| Formula | Symmetry | Case | Theory | Result |
|---|---|---|---|---|
| PdNiSi2 | P21/m | (001) surface, 11.7 Å film | GGA-PBE | vacuum work function 4.5 eV |
| Os2Ru2GeSn3 | P1 | - | GGA-PBE | E_form 0.3 eV/atom |